DFT results

crystal, symmetry, case, functional, result, measured
InAlN2, Pna21, -, GLLB-SC, computed Eg (direct) 2.907 eV, "Al0.5In0.5N (alloy, wurtzite, P63mc): optical gap 2.56 eV (film, sputtered on sapphire, degenerate n-type 10^20-10^21 cm-3, Burstein-Moss shifted)"
B1 indium nitride, -, -, DFT (LDA), E − EWZ 166.3 meV per atom; isotropic shear modulus μ (Hill approximation) 109.8 GPa; Hill-averaged Young's modulus 276.1 GPa; VRH Poisson's ratio 0.257; longitudinal sound speed in the polycrystalline material 6.239 km/s, -
Sr2HfTiO6, I4/m, -1.5% biaxial (001) strain at constant perpendicular cell length, DFT-PBEsol, average nearest-neighbor distance 2.075 Å; minimum first-shell coordination distance d_min of Ti 1.934 Å; longest Ti–neighbour distance in the first coordination sphere 1.967 Å, -
aluminum tantalate, P-4m2, -, DFT-r2SCAN, formation energy -2.98 eV/atom, -